## monoclinic Au₂GaTe₃ (space group Cc)
TASK results
DOS near EF (about ±0.4 eV): 0.361 states/eV per atom

## CaAgGa4 (space group C2/m), (001) surface, 15.5 Å film
DFT-HSE06 results
workfunction: 4.32 eV

## Au8Ag (space group I4/mmm), (110) surface, 12.2 Å film
DFT (LDA) results
DOS near EF (about ±0.2 eV): 0.294 states/eV per atom

## tetragonal F₄Tl₂Zn (space group I4/mmm), (100)-oriented surface, 4.1 Å film
HISS results
calculated band gap: 6.02 eV